{"formula": "Sc5Ga3N8", "sg": "C222", "xc": "mBJ", "median energy of the optical transitions [eV]": 6.277}
{"formula": "2H-tungsten telluride", "case": "+1.5% uniaxial strain parallel to [112̄0]", "xc": "HSE", "median energy of the optical transitions [eV]": 4.042}
{"formula": "AgIMg₂O₆", "sg": "#146", "xc": "r²SCAN", "median energy of the optical transitions [eV]": 10.00}
{"formula": "F₈NbSc", "sg": "#38", "xc": "TASK", "median energy of the optical transitions [eV]": 10.89}
{"formula": "CoH₆Rb₃", "sg": "#225", "case": "under 3 GPa", "xc": "HSE06+BSE", "median energy of the optical transitions [eV]": 7.710}
{"formula": "ordered Mg₀.₅Cd₀.₅Se", "sg": "#38", "case": "-0.5% (100) biaxial strain", "xc": "r²SCAN", "median energy of the optical transitions [eV]": 6.050, "energy relative to the unstrained cell [meV/atom]": 0.252, "mean in-plane stress, positive in tension [GPa]": -0.179}
{"formula": "MgPb3S2SeTe", "sg": "I4mm", "case": "+1.6% uniaxial strain along [110]", "xc": "MS1", "median energy of the optical transitions [eV]": 2.974}
{"formula": "tantala", "sg": "#12", "case": "shear strain of +1.5% between the [001] and [010] directions", "xc": "GGA-PBEsol", "median energy of the optical transitions [eV]": 7.035, "energy relative to the unstrained cell [meV/atom]": 0.261, "shear stress [GPa]": 0.309}
{"formula": "ordered Hf₀.₂₅Zr₀.₅Ti₀.₂₅O₂", "sg": "#139", "xc": "r²SCAN", "median energy of the optical transitions [eV]": 7.713}
{"formula": "O₈PbSn₃", "sg": "#6", "case": "-2% (001) biaxial strain", "xc": "SCAN+rVV10", "median energy of the optical transitions [eV]": 7.818}
{"formula": "Sr3In2O6", "sg": "I4/mmm", "xc": "r²SCAN", "median energy of the optical transitions [eV]": 8.178}
{"formula": "wolframite indium tantalate", "case": "-2% (010) biaxial strain", "xc": "r²SCAN", "median energy of the optical transitions [eV]": 8.558, "energy relative to the unstrained cell [meV/atom]": 9.792, "mean in-plane stress, positive in tension [GPa]": -6.223}